At the r2SCAN+rVV10 level, monoclinic TmBiCl₆ (C2, #5) shows a mh* (DOS) of 6.8 m_0, a VB effective density of states at 300 K of 4.5e+20 cm^-3 and an energy spacing of the two uppermost valence bands of 0.41 eV. At the r2SCAN+rVV10 level, Tl2Cd(TeO3)2 (C2/m) shows a mh* (DOS) of 2.8 m_0, a VB effective density of states at 300 K of 1.2e+20 cm^-3 and an energy spacing of the two uppermost valence bands of 0.39 eV. According to r2SCAN+rVV10, monoclinic PdS₂ (P2₁/c, #14) has a mh* (DOS) of 2.0 m_0, a VB effective density of states at 300 K of 7.2e+19 cm^-3 and an energy spacing of the two uppermost valence bands of 0.89 eV. According to r2SCAN+rVV10, monoclinic ZnRuCl₆ (C2/m, #12) has a mh* (DOS) of 7.9 m_0, a VB effective density of states at 300 K of 5.6e+20 cm^-3 and a separation of the two highest valence bands in the VBM spin channel of 0.44 eV. According to r2SCAN+rVV10, C8H6FKO3 (P21/c) has a mh* (DOS) of 7.1 m_0, a VB effective density of states at 300 K of 4.8e+20 cm^-3 and an energy spacing of the two uppermost valence bands of 0.00 eV. At the r2SCAN+rVV10 level, triclinic C₂H₁₂F₆N₂O₆P₂U₂ (P1̄, #2) shows a mh* (DOS) of 9.6 m_0, a VB effective density of states at 300 K of 7.5e+20 cm^-3, a separation of the two highest valence bands in the VBM spin channel of 0.00 eV and an energy spacing ΔE between the α- and β-spin valence-band tops of 2.87 eV. According to r2SCAN+rVV10, triclinic C₁₂H₈N₂NaO₈P (P1̄, #2) has a mh* (DOS) of 19 m_0, a VB effective density of states at 300 K of 2e+21 cm^-3 and an energy spacing of the two uppermost valence bands of 0.00 eV. According to r2SCAN+rVV10, monoclinic C₂H₃CuN₄S (P2₁/c, #14) has a mh* (DOS) of 24 m_0, a VB effective density of states at 300 K of 2.9e+21 cm^-3 and an energy spacing of the two uppermost valence bands of 0.00 eV. At the r2SCAN+rVV10 level, triclinic ordered GeSe₀.₇₅S₀.₂₅ (P1̄, #2) shows a mh* (DOS) of 1.3 m_0, a VB effective density of states at 300 K of 3.5e+19 cm^-3 and an energy spacing of the two uppermost valence bands of 0.59 eV. At the r2SCAN+rVV10 level, Au2SeCl2 (P-1) shows a mh* (DOS) of 0.99 m_0, a VB effective density of states at 300 K of 2.5e+19 cm^-3 and an energy spacing of the two uppermost valence bands of 0.04 eV. According to r2SCAN+rVV10, orthorhombic Fr₂LiAlAs₂ (Ibam, #72) has a mh* (DOS) of 5.5 m_0, a VB effective density of states at 300 K of 3.2e+20 cm^-3 and an energy spacing of the two uppermost valence bands of 0.26 eV. According to r2SCAN+rVV10, monoclinic LaBi₅O₉ (Cm, #8) has a mh* (DOS) of 8.4 m_0, a VB effective density of states at 300 K of 6.1e+20 cm^-3 and an energy spacing of the two uppermost valence bands of 0.18 eV. At the r2SCAN+rVV10 level, monoclinic In₂Te₃ (Cm, #8) shows a mh* (DOS) of 1.9 m_0, a VB effective density of states at 300 K of 6.7e+19 cm^-3 and an energy spacing of the two uppermost valence bands of 0.13 eV. According to DFT-HSE06, tetragonal CuMg₇O₈ (P4/mmm, #123) has a mh* (DOS) of 1.2 m_0 and a VB effective density of states at 300 K of 3.3e+19 cm^-3. According to r2SCAN+rVV10, monoclinic NpCCl (C2/m, #12) has a mh* (DOS) of 4.6 m_0, a VB effective density of states at 300 K of 2.4e+20 cm^-3 and a separation of the two highest valence bands in the VBM spin channel of 0.00 eV. According to r2SCAN+rVV10, orthorhombic Nd(HSeO₃)(SeO₃)·2H₂O (P2₁2₁2₁, #19) has a mh* (DOS) of 5.4 m_0, a VB effective density of states at 300 K of 3.1e+20 cm^-3 and an energy spacing of the two uppermost valence bands of 0.00 eV. According to r2SCAN+rVV10, monoclinic RaSn₂Cl₆ (C2/m, #12) has a mh* (DOS) of 3.3 m_0, a VB effective density of states at 300 K of 1.5e+20 cm^-3 and an energy spacing of the two uppermost valence bands of 0.03 eV. According to r2SCAN+U+rVV10, monoclinic WOF₃ (C2/m, #12) has a mh* (DOS) of 7.1 m_0, a VB effective density of states at 300 K of 4.7e+20 cm^-3 and a separation of the two highest valence bands in the VBM spin channel of 0.18 eV. According to r2SCAN+rVV10, monoclinic NaBeInF₄ (P2₁/m, #11) has a mh* (DOS) of 3.1 m_0, a VB effective density of states at 300 K of 1.4e+20 cm^-3 and an energy spacing of the two uppermost valence bands of 1.71 eV. At the r2SCAN+rVV10 level, Ag2HfTe3 (P21/m) shows a mh* (DOS) of 2.5 m_0, a VB effective density of states at 300 K of 9.7e+19 cm^-3 and an energy spacing of the two uppermost valence bands of 0.31 eV. According to r2SCAN+rVV10, monoclinic AlRhCl₆ (C2, #5) has a mh* (DOS) of 4.3 m_0, a VB effective density of states at 300 K of 2.2e+20 cm^-3 and an energy spacing of the two uppermost valence bands of 0.13 eV. At the r2SCAN+rVV10 level, PtSe2Cl2 (C2/m) shows a mh* (DOS) of 1.8 m_0, a VB effective density of states at 300 K of 5.8e+19 cm^-3 and an energy spacing of the two uppermost valence bands of 0.42 eV. According to r2SCAN+rVV10, AgTiPS5 (P-1) has a mh* (DOS) of 4.8 m_0, a VB effective density of states at 300 K of 2.7e+20 cm^-3 and an energy spacing of the two uppermost valence bands of 0.06 eV. According to r2SCAN+rVV10, triclinic Er₂Te₅O₁₃ (P1̄, #2) has a mh* (DOS) of 3.5 m_0, a VB effective density of states at 300 K of 1.7e+20 cm^-3 and an energy spacing of the two uppermost valence bands of 0.10 eV. According to r2SCAN+rVV10, orthorhombic HfGeTe₄ (Cmc2₁, #36) has a mh* (DOS) of 0.51 m_0, a VB effective density of states at 300 K of 9.1e+18 cm^-3 and an energy spacing of the two uppermost valence bands of 0.20 eV. At the r2SCAN+rVV10 level, BiUSe4 (C2/m) shows a mh* (DOS) of 4.6 m_0, a VB effective density of states at 300 K of 2.5e+20 cm^-3 and a separation of the two highest valence bands in the VBM spin channel of 0.00 eV. At the r2SCAN+rVV10 level, orthorhombic ZnSb₂O₃Cl₂ (Pnma, #62) shows a mh* (DOS) of 6.6 m_0, a VB effective density of states at 300 K of 4.2e+20 cm^-3 and an energy spacing of the two uppermost valence bands of 0.00 eV. According to r2SCAN+rVV10, monoclinic SbNS (P2₁/c, #14) has a mh* (DOS) of 3.6 m_0, a VB effective density of states at 300 K of 1.7e+20 cm^-3 and an energy spacing of the two uppermost valence bands of 0.00 eV. According to r2SCAN+rVV10, monoclinic Sn₆GeF₁₆ (C2/c, #15) has a mh* (DOS) of 6.2 m_0, a VB effective density of states at 300 K of 3.8e+20 cm^-3 and an energy spacing of the two uppermost valence bands of 0.00 eV. According to r2SCAN+rVV10, monoclinic Ag(C₈H₆ON₄S)(PF₆) (Cm, #8) has a mh* (DOS) of 2.3 m_0, a VB effective density of states at 300 K of 8.7e+19 cm^-3 and an energy spacing of the two uppermost valence bands of 1.02 eV. At the r2SCAN+rVV10 level, monoclinic RbTcBr₅ (C2/c, #15) shows a mh* (DOS) of 7.2 m_0, a VB effective density of states at 300 K of 4.9e+20 cm^-3 and a separation of the two highest valence bands in the VBM spin channel of 0.00 eV. According to r2SCAN+rVV10, orthorhombic PuSeBr (Pmmn, #59) has a mh* (DOS) of 17 m_0, a VB effective density of states at 300 K of 1.8e+21 cm^-3 and a separation of the two highest valence bands in the VBM spin channel of 0.00 eV.